DFT results

Formula & Symmetry & Case & Method & Remark & Result & measured \\
\hline
Ni5Ge & C2/m & - & HSE06 & - & calculated bandgap energy 0.00 eV & - \\
Tl₆SI₄ & P4/mnc, no. 128 & Te incorporated on the I sublattice, on 1 of 16 sublattice sites & GGA-PBEsol & - & calculated maximum gap around the Fermi energy 1.115 eV; calculated electronic gap between occupied and empty levels 0.000 eV & undoped Tl6SI4 (P4/mnc): band gap = 2.04 eV (direct) \\
HfV₂Ga₄ & I4/mmm, no. 139 & (101) face, slab thickness = 8.0 Å & r2SCAN+D3(BJ)-ATM+SOC & doubtful: it includes the strain energy of another functional's geometry & surface energy σ 1.85 J/m2 & - \\
V₂Ru & Cmcm, no. 63 & (001) face, slab thickness = 10.5 Å & SevenNet-0 (machine-learned potential) & - & surface energy σ 2.28 J/m2 & - \\
LaSc2Ni & P4/mmm & (110) surface, 4.6 Å film & HSE06 & doubtful: it includes the strain energy of another functional's geometry & surface energy σ 0.91 J/m2 & - \\
Nb₈Mn₃Fe₅ & Pm-3m, no. 221 & - & SevenNet-l3i5 (machine-learned potential) & - & formation energy from the elements -0.13 eV atom⁻¹ & - \\
CoNi₃ & Imm2, no. 44 & (100) face, slab thickness = 6.1 Å & GGA-PBEsol & - & surface energy σ 2.78 J/m2 & - \\
ZrTiSn & P-62m & - & HSE06 & - & near-Fermi-level density of states (DOS, window half-width ≈ 0.4 eV) 0.502 states/eV per atom & - \\
Fe₄Co₃Pd & I4₁/amd, no. 141 & (110) face, slab thickness = 6.1 Å & GGA-PBEsol & - & net magnetic moment μ 2.12 μB per atom & - \\
MoPt₅ & Cmmm, no. 65 & (010) face, slab thickness = 11.8 Å & r²SCAN & - & work function 5.21 eV & - \\
ordered GaP₀.₄Sb₀.₆ & Imm2, no. 44 & (100) face, slab thickness = 8.3 Å & r2SCAN-L & - & electron affinity χ 3.91 eV & - \\
YScPt4Al2 & P-6m2 & neutral Al vacancy, 32-atom cell, from the pure elements & r²SCAN & doubtful & formation energy 2.92 eV & - \\
Nb₂Zn₃Ga & R-3m, no. 166 & Sc incorporated on the Nb sublattice, on 1 of 8 sublattice sites & rVV10 & - & substitution energy -0.23 eV & - \\
Ba₄Sr₂O₅N & C2, no. 5 & small pair separation & HSE06 & doubtful: it includes the strain energy of another functional's geometry & energy of the pair relative to the two isolated defects 0.340 eV & - \\
monoclinic arsenic(III) telluride & - & Ga incorporated on the As sublattice (6-fold site), on 1 of 12 sublattice sites & r2SCAN+rVV10 & - & b-axis lattice constant 4.018 Å; c 9.974 Å; mean distance between the dopant and its 6 nearest neighbours 2.842 Å; relative change in volume per atom -0.685 % & - \\
W2Al5 & P4/mbm & neutral Al vacancy (site 2 of 2), 42-atom cell & HSE06 & doubtful: a label or description may not fit the structure that was computed & near-Fermi-level density of states (DOS, window half-width ≈ 0.4 eV) 0.362 states/eV per atom & - \\
Sr2ZrMnO6 & Fm-3m & S substituting for O, 1 in 24 & r²SCAN & not the ground state & net spin magnetic moment per cell 12 Bohr magnetons; maximum local spin moment 2.601 Bohr magnetons & - \\
Sc₂VRh₅B₂ & P4/mbm, no. 127 & neutral Rh-on-vanadium antisite, 40-atom supercell, referenced to the pure elements & r2SCAN+rVV10 & - & formation energy 1.26 eV & - \\
Mg2ZrNi9 & R-3m & Hf substituting for Zr, 1 in 4 & GGA-PBEsol & doubtful & DOS spin polarization near EF -10.85 %; net spin magnetic moment per cell 5.503 Bohr magnetons; maximum local spin moment 0.178 Bohr magnetons & - \\
wolframite-type indium orthovanadate & - & Sc incorporated on the vanadium sublattice, on 1 of 4 sublattice sites & GGA-PBEsol & - & net spin magnetic moment per cell 2 Bohr magnetons; maximum local spin moment 0.464 Bohr magnetons & - \\
At & Cmce & - & r2SCAN+D3(BJ) & - & calculated bandgap energy 0.76 eV & - \\
RuCuAl₄ & P4/mmm, no. 123 & neutral Al-on-Cu antisite, 24-atom supercell at +0.75% equibiaxial strain parallel to (001), pure elements as reservoirs & MS2 & doubtful: it includes the strain energy of another functional's geometry & formation energy 0.75 eV & - \\
Sr₂MgBi₂ & Cmc2₁, no. 36 & - & r²SCAN & - & Debye temperature ΘD from the average sound velocity 181.2 K & - \\
Pb₃SSeTe & C2/m, no. 12 & - & GGA-PBEsol & doubtful: the gap is so narrow that the bands may be inverted & electron effective mass 0.12 mₑ & - \\